{"formula": "Nb4AlGeC2", "sg": "P-6m2", "xc": "r²SCAN", "resistivity times mean free path along worst axis [×10⁻¹⁶ Ω m²]": 70.5}
{"formula": "TiNi2B4", "sg": "Immm", "xc": "r²SCAN", "resistivity times mean free path along worst axis [×10⁻¹⁶ Ω m²]": 23.4}
{"formula": "AgBi4Te7", "sg": "P-3m1", "xc": "r²SCAN+rVV10", "resistivity times mean free path along worst axis [×10⁻¹⁶ Ω m²]": 84.4}
{"formula": "manganese tetraboride", "sg": "Pnnm", "xc": "r²SCAN", "resistivity times mean free path along worst axis [×10⁻¹⁶ Ω m²]": 89.2}
{"formula": "Zr4SnSiC2", "sg": "P-6m2", "xc": "r²SCAN", "resistivity times mean free path along worst axis [×10⁻¹⁶ Ω m²]": 47.6}
{"formula": "BaNi2Ga9", "sg": "P6/mmm", "xc": "r²SCAN", "resistivity times mean free path along worst axis [×10⁻¹⁶ Ω m²]": 20.1}
{"formula": "Sc5GeTe4", "sg": "I4/m", "xc": "r²SCAN", "resistivity times mean free path along worst axis [×10⁻¹⁶ Ω m²]": 22.6}
{"formula": "Sc2Co3Rh", "sg": "P63/mmc", "xc": "r²SCAN", "resistivity times mean free path along worst axis [×10⁻¹⁶ Ω m²]": 21.8}